DFT results

r2SCAN+rVV10 run on Ta (100) [Im-3m]/Ag3PS4 (110) [Pmn21] interface (remark: this method failed a lab check: work of separation) finished: W_sep = 3.75 J/m2
r2SCAN+rVV10 run on TaAs2 (20-1) [C2/m]/Cu (100) [Fm-3m] interface, lattice match 4 finished: W_sep = 2.50 J/m2, minimum interfacial distance = 2.29 Å, Φ(film) − Φ(substrate) = 0.406 eV